formula  space group  system  functional  remark  result  experiment
CuGeAsTe  R3m  -  PBEsol  -  wavenumber of the lowest-lying optical phonon at the Brillouin zone centre (negative if imaginary) 45.55 cm-1  -
RhTeS2  C2/m  +2.4% biaxial strain in the (001) plane, other dimensions held  HISS  -  wavenumber of the lowest-lying optical phonon at the Brillouin zone centre (negative if imaginary) -61.33 cm-1  -
Li-Ag-Cu compound Li₅AgCu₄  Cmmm  -2.25% uniaxial deformation along [100]  HSE06  -  wavenumber of the lowest-lying optical phonon at the Brillouin zone centre (negative if imaginary) 51.58 cm-1  -
scandium zirconium phosphide ScZrP₂  P4/mmm  -  PBEsol  -  wavenumber of the lowest-lying optical phonon at the Brillouin zone centre (negative if imaginary) 139.3 cm-1; basal-plane resistivity due to electron-phonon scattering at 300 K 18.60 micro-ohm cm; phonon resistivity ρph parallel to c at T = 300 K 14.80 micro-ohm cm; electron-phonon coupling strength λ 0.354; mean free path of electrons at 300 K 8.167 nm  -
Lu₂SiSe  R3̄m  -  PBEsol  -  wavenumber of the lowest-lying optical phonon at the Brillouin zone centre (negative if imaginary) 98.26 cm-1; basal-plane resistivity due to electron-phonon scattering at 300 K 23.80 micro-ohm cm; phonon resistivity ρph parallel to c at T = 300 K 34.08 micro-ohm cm; electron-phonon coupling strength λ 0.175; mean free path of electrons at 300 K 14.02 nm  -
TaNbCr4  F-43m  on the lattice of HfNbCr4  PBEsol  -  wavenumber of the lowest-lying optical phonon at the Brillouin zone centre (negative if imaginary) 153.9 cm-1  -
Ba2InBiO6  R-3  -  r2SCAN  -  wavenumber of the lowest-lying optical phonon at the Brillouin zone centre (negative if imaginary) 30.09 cm-1  -
Bi2O3  R-3c  -  PBEsol  -  wavenumber of the lowest-lying optical phonon at the Brillouin zone centre (negative if imaginary) 78.53 cm-1; average high-frequency dielectric constant 7.258; mean long-wavelength refractive index 2.694; ne − no -0.044  Bi2O3 (monoclinic, P21/c): refractive index = 2.45 (at 589 nm, only one index listed)
Mg-Ti-Ga compound MgTiGa₆  P4/mmm  -  PBEsol  -  wavenumber of the lowest-lying optical phonon at the Brillouin zone centre (negative if imaginary) 78.96 cm-1; basal-plane resistivity due to electron-phonon scattering at 300 K 22.54 micro-ohm cm; phonon resistivity ρph parallel to c at T = 300 K 18.99 micro-ohm cm; electron-phonon coupling strength λ 0.612; mean free path of electrons at 300 K 5.734 nm  -
V-Ni compound VNi₅  C2/m  -  MEAM (force field)  -  wavenumber of the lowest-lying optical phonon at the Brillouin zone centre (negative if imaginary) 160.7 cm-1  -
Hf-Mn-Au compound HfMnAu₄  P4/mmm  pressure: 16 GPa  MACE-MPA-0 (machine-learned potential)  -  wavenumber of the lowest-lying optical phonon at the Brillouin zone centre (negative if imaginary) 72.00 cm-1  -
ordered TiTa₀.₅Nb₁.₅  Cmmm  fixed Ti₂TaMo₃ cell  HSE06  -  wavenumber of the lowest-lying optical phonon at the Brillouin zone centre (negative if imaginary) 76.53 cm-1  -
W-Ru-Ag compound WRuAg₂  I4̄m2  -  HSE12s  -  wavenumber of the lowest-lying optical phonon at the Brillouin zone centre (negative if imaginary) 93.66 cm-1  -
magnesium gallium germanide MgGa₂Ge  P4/mmm  -  PET-OMAD-S (machine-learned potential)  -  wavenumber of the lowest-lying optical phonon at the Brillouin zone centre (negative if imaginary) 32.14 cm-1  -
D022 VAl3  I4/mmm  +0.8% uniaxial strain along [100]  r2SCAN  -  wavenumber of the lowest-lying optical phonon at the Brillouin zone centre (negative if imaginary) 228.0 cm-1  -
cesium indium zirconium fluoride CsInZrF₆  C2  -  r2SCAN  doubtful: it relaxed to a cell whose proportions differ from the given one's by over 8%  wavenumber of the lowest-lying optical phonon at the Brillouin zone centre (negative if imaginary) -41.52 cm-1; average high-frequency dielectric constant 2.275; mean long-wavelength refractive index 1.508  -